DFT results

V4O9 (Pnma, orthorhombic) by DFT-r2SCAN → bulk modulus B0 119 GPa